Simulation summary

| formula | case | functional | ECN of Tb | mean interatomic distance from Tb to its bonded neighbors [angstrom] | ECN of Zr | mean interatomic distance from Zr to its bonded neighbors [angstrom] | ECN of O | mean interatomic distance from O to its bonded neighbors [angstrom] |
|---|---|---|---|---|---|---|---|---|
| antipolar orthorhombic (Pbca) ZrO2 with Tb on 12.5% of the cation sites and compensating vacancies on 3.12% of the O sites | stress-free, one quasi-random Zr28Tb4O62 cell | r²SCAN+rVV10 | 6.8 | 2.310 | 6.6 | 2.142 | 3.4 | 2.154 |